Within r2SCAN, a Zn atom (neighbours O at 1.87 and 1.91 Å; nearest metal In at 2.91 Å; 1.84 Å from the defect) at an O vacancy with one H 3.8 Å away (charge 0; as H on metal; the missing O was bonded to 1 In and 2 Zn; the metals nearest to the vacant site are Zn at 1.8 Å, In at 1.9 Å, Zn at 2.1 Å, Zn at 2.5 Å and Zn at 3.2 Å) in low-density a-InGaZnO4 (ρ = 5.24 g/cm³) (remark: a learned potential made the glass; this form is never the stable one in HSE06) is found to have a s-channel spin population in the atom's projector augmented-wave sphere of 0.044 electrons, a p-electron spin moment of the atom within its PAW sphere of 0.046 electrons and a l = 2 spin population in the atom's PAW augmentation sphere of 0.010 electrons. Within PBEsol, diffusion of the pair of substitutional Cl and a vacancy on Ru sites along the Σ9 (221)[1-10] symmetric tilt grain boundary in CsCl-type RuAl (remark: not checked against measurements) is found to have a segregation energy referenced to the identical defect in bulk RuAl (negative values favor segregation) of -2.81 eV. A surface Mo atom (bonded to H, 2 O and 10 Mo; 1.1 Å below the adsorbate-free surface's top heavy atom) beside reacted SiH2(NHtBu)2 (split into C8H21N2Si (on O) and H (on Mo)) on O-covered Mo(110) (0.50 ML, threefold sites, 2×1) (coverage 0.55 per nm²) was studied in RPBE ΔSCF on r2SCAN+rVV10 geometries (remark: its lab check passed, but had no case like this; other products may be lower), where its Mo 3d5/2 binding energy (referenced to the Fermi level, calibrated to one measured line) equals 228.22 eV and its XPS chemical shift of Mo 3d5/2 from the substrate component equals 0.33 eV. Within HSE06, Li on Ga's site next to S on O's site in β-Ga2O3 in C2/m (charge +1, spin 1/2, on the Ga site with 4 O at a mean 1.84 Å and the O site with 3 Ga at a mean 1.91 Å, about C1 symmetry, nucleus: O with 3 Ga at 1.84 to 1.90 Å, 3.22 Å from the atom with the most spin) (remark: this charge is never the stable one) is found to have a ¹⁷O A_iso of -9.17 MHz, a ¹⁷O dipolar hyperfine coupling T (A∥ = a_iso + 2T) of -3.39 MHz, a ¹⁷O nuclear quadrupole coupling e²Qq/h of 7.25 MHz, an EFG asymmetry parameter η of 0.15, a net spin within the atom's Voronoi cell of 0.022 electrons and a net s-electron spin within the atom's projector augmented-wave sphere of 0.001 electrons. Within r2SCAN, cleavage along a (100) plane doped with As at Cu sites in cubic copper in Fm-3m, cubic (3.92 As per nm² or 1 per 4 primitive cells of the plane, neutral cell, cut between atomic planes 1.79 Å apart) (remark: not checked against measurements) is found to have a rigid ΔW_sep per As atom (doped minus pure crystal) of -1.14 eV, a critical cleavage stress σc for rigid separation of 18.8 GPa and a relative change in peak traction with respect to the pure crystal of -20.3 %. A Zn atom (bonded to 4 O; 3.64 Å from the defect) at an O vacancy (charge 0; the missing O was bonded to 1 In and 3 Zn; nearest metals Zn at 1.5 Å, Zn at 2.0 Å, Zn at 2.4 Å, In at 2.5 Å and Zn at 3.1 Å) in amorphous In-Zn oxide (In:Zn = 1:5) was studied in r2SCAN (remark: such values missed their lab check; a learned potential made the glass), where its ⁶⁷Zn C_Q equals 19.8 MHz and its EFG asymmetry parameter η equals 0.58. The band of the bend of OH bonded to Hf and Si (mixed with the Si-O stretch of O bonded to Hf and Si; the higher in wavenumber of 2 such; one mode per cell) at the reacting site after the step O-H* + HfCl4 → O-HfCl3* + HCl on α-quartz SiO2(10-10) with 7.6 vicinal silanols per nm² (1.3 nm² cell) was studied in r2SCAN+rVV10 (remark: such values missed their lab check in r2SCAN+rVV10; the product may have lower forms), where its harmonic normal-mode frequency equals 1091 1/cm. Si-N bond breaking by acid hydrolysis (H3O⁺ in water, Si3N4 cluster model SiF3-NHSiH3) (4 further explicit waters, etchant at 1 mol/L, associative path) was studied in ωB97M-V/C-PCM//B3LYP-D4 (remark: this method missed its lab check; the change with temperature is unreliable; probably too high, as the hydronium must stay beside the bond; ωB97M-V's Si-N barriers are far below those from measured etch rates), where its lg(k/s⁻¹) per bond from Eyring theory at 80 °C and c(etchant) = 1 mol/L equals 2.6 and its lg(k/s⁻¹) per bond from Eyring theory at 160 °C and c(etchant) = 1 mol/L equals 2.8.